DFT results

hydroxylated monoclinic HfO2(001), with 7.6 bridging OH per nm², then modified (OH replaced by Cl: 0.9 per nm²), recoil ejection of Cl from the surface, Cl recoil perpendicular to and away from the surface, outermost site, 2 Cl–Hf surface bonds, cell area 1.06 nm², 0 K
functional: HSE06 on r²SCAN geometries
remark: not checked against measurements
frozen-atom removal energy (to take neutral Cl far away with every atom frozen): 5.23 eV